r²SCAN gives HfCoNiIn intermetallic (F-43m) a mean atomic volume of 15.3 Å³/atom.